Computed values

According to PBE, AuTe2I [Pmma] (applied [010]–[100] shear of +1.5%) (remark: doubtful) has a density of states within about 0.2 eV of the Fermi level of 0.146 states/eV per atom.
At the PBE level, BiMnO2S [P4mm] (on the lattice of BiCoO2S) shows a mean distance to the nearest neighbour of 2.107 Å and a mean distance from the Mn site to its 5 nearest neighbours of 2.013 Å.
According to HSE06@PBE, AlB$_5$N$_4$P$_2$ [Amm2, No. 38] has a theoretical smallest direct gap of 1.268 eV.
At the r2SCAN level, CuSbI4 [P2/m] shows a theoretical band gap of 0.67 eV.
According to MACE-MPA-0 (machine-learned potential), 3C-SiC [F-43m] (remark: doubtful: it includes the strain energy of another functional's geometry) has an energy relative to the P3m1 structure of -787.3 meV/atom.
According to PBEsol, Y2PCl3 [P4/mmm] (+2% uniaxial strain along [110]) has a volume of 26.4 Å³ per atom.
According to PBEsol, CaZn$_2$P$_2$ [P-3m1, No. 164] (-0.75% biaxial strain parallel to (11-20)) has a hole mass (harmonic mean over directions) of 0.218 m_e, an energy relative to the unstrained cell of 1.210 meV/atom and a mean in-plane stress, positive in tension of -1.248 GPa.
According to HSEsol, a nanosheet of PbSe (in-plane ε$_{xx}$ = ε$_{yy}$ = +1.2%) has an electron affinity of 3.27 eV.
According to SevenNet-0 (machine-learned potential), NbHfSr$_{2}$O$_{6}$ [#123] (remark: without LO-TO splitting) has a highest zone-center phonon frequency of 679 cm⁻¹.
At the PBE level, epsilon-Ag2V4O11 [C2/m] (+1.5% uniaxial strain along [001]) shows an energy relative to the unstrained cell of 0.337 meV/atom and a uniaxial stress, positive in tension of 0.733 GPa.
According to r2SCAN, Hf$_2$ZrTiSi$_4$ [Pm, No. 6] (+1.6% biaxial strain parallel to (010)) has a volume of 16.9 Å³ per atom.
At the SCAN level, InAl$_5$N$_6$ [P3m1, No. 156] (at 10 GPa) shows a theoretical band gap of 1.90 eV.
At the PBEsol level, GeBiSbTe4 [C2/m] (ε_biax = +1% in the (010) plane, all other strains zero) (remark: doubtful: the average over energy may be far from the value at the Fermi level itself, and can even change the other way) shows a density of states within about 0.4 eV of the Fermi level of 0.445 states/eV per atom.
At the PBE level, ordered Hg$_{0.75}$Zn$_{0.25}$Se [P3m1, No. 156] (remark: doubtful: it includes the strain energy of another functional's geometry) shows a formation energy of -0.32 eV per atom.
At the r2SCAN+D3(BJ) level, hexagonal HgO shows a formation energy of -0.40 eV per atom. When it is measured, the formation enthalpy is -90.5 kJ/mol (yellow, hexagonal).
At the MACE-MPA-0 (machine-learned potential) level, MgCdZn2O4 [P3m1] shows a lowest optical phonon at the zone centre (negative if imaginary) of 48.74 cm⁻¹.
At the PBEsol level, La$_2$Ni$_2$I [P-6m2, No. 187] (biaxially strained by -2.25% in the (11-20) plane, cell otherwise fixed) shows a density of states within about 0.2 eV of the Fermi level of 0.914 states/eV per atom and an energy relative to the unstrained cell of 11.11 meV/atom.
At the PBE+U level, Rb2Gd2Ti3O10 [I4/mmm] shows a largest spin moment on one atom of 6.840 μB.
At the PBEsol level, Ga$_4$Al$_2$SbPAs$_4$ [C2, No. 5] (-1% biaxial strain parallel to (001)) shows a longest distance from Ga to its first shell of neighbours of 2.577 Å and a strain normal to the (001) plane of 0.932 %.
At the CHGNet 0.3.0+D3(BJ) (machine-learned potential) level, zinc-blende Si$_{0.5}$Ge$_{0.5}$ [F-43m, No. 216] (at 2 GPa) shows a volume of 20.8 Å³ per atom.
According to PBE+D3(BJ), Nb3VSe8 [P3m1] has a lattice constant a of 3.399 Å, a lattice constant c of 24.32 Å, a density of 6.559 g/cm³, a mean distance to the nearest neighbour of 2.566 Å, a shortest distance from Se to its first shell of neighbours of 2.495 Å and a longest distance from Se to its first shell of neighbours of 2.594 Å.
At the MACE-MPA-0 (machine-learned potential) level, BiNbSe$_4$ [Cmmm, No. 65] shows a volume of 28.7 Å³ per atom.
According to PBEsol, ordered Sn$_{0.2}$Si$_{0.8}$ [Cm, No. 8] (biaxially strained by +2.4% in the (001) plane, cell otherwise fixed) has an energy relative to the unstrained cell of 14.43 meV/atom and a mean in-plane stress, positive in tension of 4.083 GPa.
According to PBE, LaLuAl2O6 [R32] (+1.2% biaxial strain in the (0001) plane) has a mean electron effective mass of 1.90 electron masses.